Calculated properties

According to PBE+D3, Cd3HgSSe3 [Pm] (remark: doubtful: it includes the strain energy of another functional's geometry) has an excess enthalpy over a mechanical mixture of Pm Cd3HgSe4 and Pm Cd3HgS4 of -0.399 meV/atom.
According to PBE+D3, Cd3HgSeS3 [Pm] (remark: doubtful: it includes the strain energy of another functional's geometry) has an excess enthalpy over a mechanical mixture of Pm Cd3HgSe4 and Pm Cd3HgS4 of 7.780 meV/atom.